C3H6N8 (P-1), at 0.5 GPa / HSE06+D3(BJ) / theoretical smallest direct gap: 5.329 eV
RbIn$_{2}$TiCl$_{6}$ (R3) / DFT-HSE06 / theoretical band gap: 0.0 eV
NbMoWPt$_{2}$Si$_{6}$ (P1) / DFT-r2SCAN / lattice constant a: 3.322 Å / lattice constant b: 4.728 Å / lattice constant c: 11.09 Å / density: 9.719 g/cm³ / mean distance to the nearest neighbour: 2.501 Å
CoNi$_{3}$PtGe (P3m1) / DFT-PBEsol / volume: 12 Å³/atom
CaB$_{2}$S$_{4}$ (Cccm) / DSH / theoretical band gap: 3.8 eV
Ti$_{6}$PtIn (Pm-3), at 1.5 GPa / SCAN+rVV10 / volume: 16 Å³/atom
ordered Mg$_{0.625}$Zn$_{0.375}$ (Cmmm), in the Mg$_{5}$Au$_{3}$ lattice / DFT-HSE06 / density of states within about 0.2 eV of the Fermi level: 0.242 states/eV per atom
NaCdCO$_{3}$F (P-6m2) / DFT-r2SCAN (remark: doubtful) / hole mass (harmonic mean over directions): 6.264 m_e
Rb$_{2}$K$_{2}$AgAuSb$_{2}$ (Pm) / PET-MAD-S 1.6 (machine-learned potential) / formation energy: -0.6 eV/atom
C$_{10}$H$_{10}$Cl$_{2}$CdN$_{6}$O$_{2}$ (P-1), biaxial ε$_{∥}$ = -1.2%, (001) plane / r²SCAN+D3(BJ) / volume: 10 Å³/atom
Sc$_{5}$Ag$_{4}$Zn (P4/mmm) / r²SCAN+SOC / theoretical band gap: 0.0 eV
TaW$_{2}$Mo$_{8}$ (C2/m) / DFT-HSE06 / volume: 16 Å³/atom
Fe$_{2}$Pt$_{5}$Ni$_{2}$Si (P4/mmm) / PET-OMat-S (machine-learned potential) / volume: 14 Å³/atom
VP2S6 (R3) / DFT (LDA) (remark: doubtful: it includes the strain energy of another functional's geometry) / formation energy: -0.5 eV/atom
U$_{2}$RuGa$_{8}$ (P4/mmm) / DFT-HSE06 (remark: not the ground state; doubtful) / largest spin moment on one atom: 2.349 μB
Cu$_{4}$CdHgI$_{8}$ (Amm2) / ωB97X / theoretical band gap: 6.4 eV
Cu3Au-type PtCu$_{3}$ / DFT (LDA) (remark: doubtful) / mean Fermi velocity: 5.130 10⁵ m/s
LaPt2SbAs (P4/nmm) / DFT-r2SCAN / formation energy: -1.0 eV/atom
CaFe2Si2 (I4/mmm), -3% uniaxial strain along [001] / DFT-PBEsol / magnetic moment: 0.0 μB/atom
In$_{2}$O$_{6}$BrCl (R3m) / DFT-PBEsol / elastic Debye temperature: 182.2 K
CoNi (P4/nmm) / optB86b-vdW / formation energy: 0.0 eV/atom
CaLaAgS$_{2}$Se (Cmcm) / AM05 / electron effective mass: 0.88 m_e
Y3PdIn5 (P-62m) / r²SCAN+SOC / density of states within about 0.2 eV of the Fermi level: 0.288 states/eV per atom
KBa$_{2}$O$_{6}$I (R-3) / HSE06+BSE / binding energy of the lowest direct exciton: 1.485 eV / refractive index at 589 nm with excitons: 1.930
BaCaTi$_{2}$O$_{6}$ (Amm2) / DFT (LDA) / theoretical band gap: 2.0 eV
TaTi$_{2}$S$_{2}$Se$_{4}$ (Cm) / PET-OMat-S (machine-learned potential) (remark: doubtful: it includes the strain energy of another functional's geometry) / formation energy: -1.1 eV/atom
Ni$_{12}$AlP$_{3}$ (P4/mmm), biaxial ε$_{∥}$ = +0.8%, (100) plane / DFT-r2SCAN / theoretical band gap: 0.0 eV
PbGeSO$_{6}$ (P312) / DFT-HSE06 / formation energy: -1.2 eV/atom
Nb$_{3}$TaVN$_{5}$ (Cm), biaxial ε$_{∥}$ = +1%, (001) plane / DFT-r2SCAN / longest distance from Nb to its first shell of neighbours: 2.244 Å / strain normal to the (001) plane: -0.576 %
Sc2Mo2BC2 (P1) / OFR2 (remark: doubtful: it includes the strain energy of another functional's geometry) / formation energy: -0.5 eV/atom
Ta$_{2}$GaC MAX phase (P6$_{3}$/mmc) / vdW-DF-C09 / density of states within about 0.2 eV of the Fermi level: 0.386 states/eV per atom
ReFe (C2/m) / DFT-PBEsol / volume: 12 Å³/atom